{"formula": "GaAs", "sg": "F-43m", "case": "ordered alloy with B on 1 of 8 Ga sites, neutral Ga7BAs8 cell of symmetry F-43m, in shear on (111) along [11-2], other stresses relaxed", "xc": "DFT (r2SCAN)", "length of the most stretched Ga–As bond at 17.5% shear strain [Å]": 2.553, "length of the most stretched Ga–As bond at 21% shear strain [Å]": 2.575, "length of the most stretched Ga–As bond at 24.5% shear strain [Å]": 2.602, "length of the most stretched Ga–As bond at 28% shear strain [Å]": 2.637, "length of the most stretched Ga–As bond at 31.5% shear strain [Å]": 2.674, "length of the most stretched Ga–As bond at 35% shear strain [Å]": 2.712}